DFT results

non-crystalline InGaZnO₄ with 6.9 surface OH groups per square nanometer, tetrakis(dimethylamido)hafnium adsorbed, supercell area of 1.16 nm² by r²SCAN+rVV10 (remark: a lower, reacted state exists; one patch of a glass that a learned potential made; the slab has a lower form) => shortest distance from the molecule's Hf to the surface's O 2.17 Å, shortest distance from the molecule's N to the surface's Ga 2.00 Å, shortest distance from the molecule's N to the surface's H 1.59 Å, elongation of the molecule's most stretched Hf-N bond on adsorption 10 %, net Bader charge of the adsorbed molecule 0.21 e
non-crystalline SiO₂ with 4.1 surface OH groups per square nanometer, trichloro(cyclopentadienyl)hafnium adsorbed, supercell area of 1.45 nm² by r²SCAN+rVV10 (remark: one patch of a glass that a learned potential made; the slab has a lower form) => shortest distance from the molecule's Hf to the surface's O 2.35 Å, shortest distance from the molecule's Cl to the surface's H 2.23 Å, elongation of the molecule's most stretched Hf-Cl bond on adsorption 6 %, net Bader charge of the adsorbed molecule -0.01 e